DFT results

Task: estimate the r2SCAN meta-GGA result for the (10-10) surface of Nb2CrFe3 (P63/mmc) (12.5 Å film) (remark: doubtful).
Answer: density of states within about 0.2 eV of the Fermi energy 0.924 states/eV per atom, spin polarization near the Fermi level -6.70 % and maximum local spin moment 2.876 μ_B